{"formula": "Cr on ZnS(110)", "xc": "r2SCAN with HSE06 band edges", "remark": "this method failed a lab check: a barrier's change between two contacts on one III–V crystal; this method failed a lab check: a barrier's change between two nitrides or other such compounds on Si or Ge", "n-SBH [eV]": 1.30, "p-SBH [eV]": 2.05}
{"formula": "Bi in contact with CdZnTe₂(001)", "xc": "r2SCAN with HSE06 band edges", "remark": "this method failed a lab check: a barrier's change between two contacts on one III–V crystal; this method failed a lab check: a barrier's change between two nitrides or other such compounds on Si or Ge", "n-SBH [eV]": 0.97, "p-SBH [eV]": 0.51}
{"formula": "Pt₃Sn(111)/calcite-structured CaCO₃(101̄4)", "xc": "r2SCAN+rVV10 with HSE06 band edges", "n-SBH [eV]": 4.58}
{"formula": "RuO₂(100) [P4₂/mnm] deposited on La₃TaO₇(001) [Cmcm]", "xc": "r2SCAN+rVV10 with HSE06 band edges", "remark": "this method failed a lab check: a barrier's change between two metals on one substrate", "n-SBH [eV]": 3.22, "p-SBH [eV]": 1.71}
{"formula": "RhPb₂ in contact with β-Ga₂O₃(100)", "xc": "r2SCAN with HSE06 band edges", "remark": "this method failed its lab check", "n-SBH [eV]": 0.34, "p-SBH [eV]": 3.84}
{"formula": "NbIr(101) [P4/mmm] deposited on CdO(100) [Fm3̄m]", "xc": "r2SCAN+rVV10 with HSE06 band edges", "remark": "this method failed a lab check: a barrier's change between two metals on one substrate", "n-SBH [eV]": -1.26, "p-SBH [eV]": 2.13}
{"formula": "Er in contact with AlP(110)", "xc": "r2SCAN with HSE06 band edges", "remark": "this method failed a lab check: a barrier's change between two contacts on one III–V crystal; this method failed a lab check: a barrier's change between two nitrides or other such compounds on Si or Ge; 4f levels left out", "n-SBH [eV]": 0.24, "p-SBH [eV]": 2.02}
{"formula": "TiGe₂ in contact with GaN(0001)", "xc": "r2SCAN with HSE06 band edges", "remark": "this method failed its lab check", "n-SBH [eV]": 0.55, "p-SBH [eV]": 2.60}
{"formula": "Cd(0001)/In₂O₃(0001) (corundum type)", "xc": "r2SCAN+rVV10 with HSE06 band edges", "n-SBH [eV]": -0.46}
{"formula": "Nb₃Ga in contact with ZnO(101̄0)", "xc": "r2SCAN with HSE06 band edges", "remark": "this method failed its lab check", "n-SBH [eV]": -0.06, "p-SBH [eV]": 2.56}
{"formula": "NiSi(100) film on Si(111) substrate, Ti on the Ni site at the interface", "case": "1.3×10¹⁴ atoms/cm²", "xc": "r2SCAN meta-GGA", "remark": "another sort of site lies lower; an idealized interface; this method failed its lab check", "Schottky barrier height for electrons, φ_Bn [eV]": 0.30, "Schottky barrier height for holes [eV]": 0.47}
{"formula": "NbRh₃ in contact with GaAs(110)", "xc": "r2SCAN with HSE06 band edges", "remark": "this method failed its lab check", "n-SBH [eV]": 0.62, "p-SBH [eV]": 0.61}
{"formula": "Pt(001)/antifluorite-structured Li₂O(110)", "xc": "r2SCAN+rVV10 with HSE06 band edges", "n-SBH [eV]": 3.81}
{"formula": "Ag(111) on Al2O3(0001) (corundum structure)", "xc": "r2SCAN+rVV10 with HSE06 band edges", "n-SBH [eV]": 5.30, "measured": "Ag on Al2O3: Schottky barrier for electrons 2.71 eV (film, 77 K, thermally grown AlOx, 2.5 nm, Fowler-Nordheim tunnelling onset)"}
{"formula": "amorphous DyTaO4 on 4H-SiC", "xc": "r2SCAN with hybrid band edges", "remark": "a learned potential made the glass; this method failed a lab check: barrier for electrons; 4f levels left out", "conduction band offset (DyTaO₄ relative to 4H-SiC) [eV]": 0.363}
{"formula": "Im-3m Ta(110) on P21/m HfS3(001)", "xc": "r2SCAN+rVV10 with HSE06 band edges", "remark": "this method failed a lab check: a barrier's change between two metals on one substrate", "n-SBH [eV]": -0.01, "p-SBH [eV]": 1.94}